CCSD(T)//PBE0-D3(BJ) run on gas-phase reaction MoOCl4 + SiH4 → Mo(O)HCl3 + SiH3Cl (remark: not checked against measurements) finished: enthalpy change of the reaction at 298 K = -35.7 kJ mol⁻¹
r²SCAN+rVV10//rev-vdW-DF2 run on surface dissociation step AlHF* + * → AlF* + H* on Al/Ni-terminated NiAl(110) (remark: this method puts whole depositions too far uphill) finished: ΔE_rxn (species adsorbed separately) = -0.21 eV
HSE06-D3(BJ)//r²SCAN+rVV10 with a ωB97M-V cluster correction run on 2×1-reconstructed Si(001), otherwise Cl-terminated, reaction SiH2Cl2(g) → SiH2Cl* + Cl* (dissociative adsorption) at the two atoms of one dimer (bare Si and bare Si), 2.36 nm² cell (remark: not checked against measurements) finished: reactant adsorption energy (negative if bound) = -0.80 eV, reaction energy from separated reactants to product = -2.35 eV
r²SCAN run on 3C-carborundum in F-43m, Ge(Si) center, in its lowest form at each charge (remark: not checked against measurements) finished: relaxation volume ΔV_rel of the 0 charge state = 3.0 Å^3, strain derivative of the formation energy in charge state 0 under tensile biaxial strain in the (001) plane = -57 meV/%, formation energy change per unit tensile strain under [110] uniaxial stress, defect charge 0 = -30 meV/%
r²SCAN+rVV10 run on tetragonal (P42/nmc) ZrO2 with In on 3.12% of the cation sites and Nb on 3.12% of the cation sites, stress-free, one quasi-random Zr30InNbO64 cell finished: cell volume per cation = 33.64 Å^3
r²SCAN+rVV10 run on amorphous HfO2 with 6.7 OH per nm², B atom (bonded to 3 F, and to O of the surface) of intact adsorbed BF3, coverage 0.84 per nm² (remark: one small patch, and a learned potential made the glass; a bond of the surface opens) finished: minimum bond distance r_min(B–F) = 1.38 Å, max. B-F bond distance = 1.49 Å, B–O bond length to the surface = 1.43 Å, Δz above the uppermost heavy atom of the adsorbate-free surface = -0.6 Å
r²SCAN run on amorphous InGaZnO4, Ga atom (bonded to 4 O; 3.28 Å from the defect) at interstitial H (charge -1; as H on metal; nearest metals Ga at 1.6 Å, Zn at 2.9 Å, Ga at 3.2 Å, In at 3.2 Å and Ga at 3.3 Å) (remark: not checked against measurements; a learned potential made the glass; usually not the lowest form at this charge; without the cell's charged background, about 0.2 eV higher per unit of positive charge; with the core hole its sign may differ) finished: Ga 1s XPS binding energy shift (initial-state approximation) referenced to the mean of all Ga sites in the defect-free film = 0.05 eV, defect-induced initial-state shift in the Ga 1s binding energy of the same atom = 0.08 eV
HSE06+rVV10 on r²SCAN+rVV10 geometries run on one Mo atom on free-standing monolayer 1H-MoSe2 with a vacancy of one Mo and three of its Se neighbours (cut from the upper face) (remark: the same calculation in r2SCAN+rVV10 missed its lab check; a lower path may be missing) finished: penetration transition-state energy vs. free atom = -5.25 eV, transition-state energy for passing through the sheet, relative to an adatom on the pristine sheet = -4.24 eV
r²SCAN+rVV10 run on polar orthorhombic Hf0.5Zr0.5O2 (space group Pca2₁), (101) film at 0% biaxial strain, one quasi-random Hf16Zr16O64 cell finished: effective coordination number around Hf = 6.8, average bond length l_av of Hf = 2.133 Å, effective coordination number around Zr = 6.8, average bond length l_av of Zr = 2.145 Å, effective coordination number around O = 3.4, average bond length l_av of O = 2.138 Å
HSE06 on r²SCAN geometries run on In-Ga-Zn oxide (amorphous, 2:2:1 metal atomic ratio), O atom (bonded to 2 In and 1 Ga; 1.80 Å from the defect) at interstitial H (charge +1; as a hydroxyl; nearest metals Zn at 2.5 Å, Zn at 2.6 Å, Ga at 2.7 Å, In at 2.7 Å and In at 2.9 Å) (remark: such values missed their lab check; a learned potential made the glass) finished: ¹⁷O quadrupolar coupling constant C_Q = -4.09 MHz
HSE06 ΔSCF on r²SCAN+rVV10 geometries run on amorphous Si3N4 slab terminated by NH2 (4.3 nm⁻²) and NH (4.3 nm⁻²), Ta atom (bonded to 5 Cl, and to N of the surface) of intact adsorbed TaCl5, coverage 0.86 per nm² (remark: not checked against measurements; one small patch, and a learned potential made the glass; the surface is metastable, as it has a lower form; a bond of the surface opens; less sure, as electrons probably drifted into a level that the hole pulls down; less sure for a transition metal in a compound) finished: shift in Ta 4f7/2 core ionisation energy relative to tantalum attached to 5 Cl in TaCl5 gas = -3.38 eV
RPBE//rev-vdW-DF2 run on Co(CH2CHCH2) on the Co/Si-terminated CoSi(100) surface at an initial Si adatom coverage of 15.4 nm⁻², 1.17 nm² cell (remark: the same calculation in rev-vdW-DF2 missed its lab check on clean surfaces; the surface itself rearranges; the layer rearranges into a higher form than its reference, and a lower one may exist) finished: formation energy, ΔE_form, using solid Co, CH4 gas and H2 gas as references = 2.36 eV, E_ads − E_ads(clean surface), positive if weaker = -0.98 eV
ωB97X-D3(BJ) run on gaseous TaF5(PH3)⁺, doublet, in loosely held pieces, cation of: pentafluoro(phosphine)tantalum finished: E_ZPE = 1.029 eV
optB88-vdW//rev-vdW-DF2 run on HCl on Cl-precovered Mo(110) (8.0 Cl/nm²), 1.12 nm² cell (remark: the same calculation in rev-vdW-DF2 missed its lab check on clean surfaces) finished: ΔE_ads (negative for stable adsorption) = -0.24 eV
DD-RSH-CAM run on zincblende indium monoarsenide, Ge(As) center (remark: this charge state isn't settled) finished: nearest-neighbour Ge–In distance, charge state +1 = 2.58 Å, off-center displacement of Ge (charge state +1) = 0.02 Å
r²SCAN+rVV10 run on a free-standing (100) film of 6 cation layers cut from antipolar orthorhombic (Pbca) ZrO2, indexed on a 10.1 × 5.3 × 5.1 Å cell, with 2 NH3 taken up on each face per 27 Å² cell (remark: not checked against measurements) finished: mean NH3–cation bond distance for surface NH3 with 1 cation neighbour = 2.37 Å, mean net Bader charge of NH3 attached to 1 cation at the surface = 0.03 e, mean d(M–O_2c) at the surface = 2.06 Å, mean Bader charge q_B of μ_2-O at the surface = -1.30 e, mean d(M–O_4c) at the surface = 2.22 Å, mean Bader charge q_B of μ_4-O at the surface = -1.36 e
BEEF-vdW on rev-vdW-DF2 geometries run on bare Ru(0001) surface, ordered monolayer of the amine C6H7N (R-NH2 → RNH2*, R = phenyl), 4.54 molecules per nm², 2 per cell (remark: not checked against measurements) finished: work function of the unfunctionalized surface = 5.23 eV
r²SCAN run on WSi2 in I4/mmm, cleavage on the (110) plane, C11b structure, cut between atomic planes 2.27 Å apart, with W and Si outermost on both sides finished: tensile stress across the cleavage plane when rigidly opened by 0.15 Å = 21.8 GPa, tensile stress across the cleavage plane when rigidly opened by 0.3 Å = 33.4 GPa, tensile stress across the cleavage plane when rigidly opened by 0.45 Å = 38.2 GPa, tensile stress across the cleavage plane when rigidly opened by 0.54 Å = 38.9 GPa, tensile stress across the cleavage plane when rigidly opened by 0.6 Å = 38.7 GPa, tensile stress across the cleavage plane when rigidly opened by 0.8 Å = 35.3 GPa
RPBE on r²SCAN geometries run on cubic RuTi in Pm-3m, vacancy-assisted Co migration, on Ti's site, paired with a vacancy of Ti (remark: the same calculation in r2SCAN missed its lab check; an upper bound) finished: E_a for diffusion at constant c_v = 2.68 eV
r²SCAN+rVV10 run on SnCl4 adsorbed on the clean C54 TiSi2(001) surface, coverage 0.64 per nm², intact (remark: not checked against measurements; partly dissociated, with a bond stretched by over 18%; the thin slab distorts; the surface is metastable, as it has a lower form; at best metastable, as a reacted form is lower in r2SCAN+rVV10) finished: binding energy to the surface (negative if bound) = -4.84 eV
r²SCAN+rVV10 run on adsorbed Ag cluster of size n = 6 on Al(111), lowest heaped or upright form finished: shortest intracluster Ag–Ag distance = 2.69 Å, nearest-neighbour distance to surface Al = 2.58 Å, net Hirshfeld spin moment of the cluster = 0.0 Bohr magnetons, adhesion energy of the cluster to the support, without cluster relaxation energy (positive = attractive) = 7.41 eV
r²SCAN+rVV10 run on AlMe2Cl adsorbed on α-quartz SiO2(0001) with 9.7 F per nm², coverage 0.70 per nm², intact (remark: at best metastable, as a reacted form is lower in r2SCAN+rVV10) finished: surface distortion energy = 0.08 eV, deformation energy of the adsorbate = 0.06 eV, E_int between the deformed adsorbate and surface = -0.70 eV, dispersion component of the adsorption energy from the nonlocal correlation functional = -0.25 eV
r²SCAN run on Bi at the fcc Cu Σ5 (310)[001] symmetric tilt GB, substituting on the most compressed Cu site, one solute atom per 0.81 nm² (remark: this method missed its lab check) finished: segregation energy relative to a substitutional site in bulk Cu (negative = favorable segregation) = -0.74 eV
ωB97M-V//PBE0-D3(BJ) run on gas-phase reaction Zn(iPr)2 + H2O → Zn(iPr)(OH) + C3H8 (remark: not checked against measurements; the barrier from the reactants' complex may be much higher) finished: one-step activation enthalpy at 298 K relative to the separated reactants = 75.0 kJ mol⁻¹, one-step Gibbs activation energy at 298 K and 1 bar with respect to the free reactants = 119 kJ mol⁻¹, one-step Gibbs activation energy at 500 K and 1 bar with respect to the free reactants = 150 kJ mol⁻¹, one-step Gibbs activation energy at 700 K and 1 bar with respect to the free reactants = 181 kJ mol⁻¹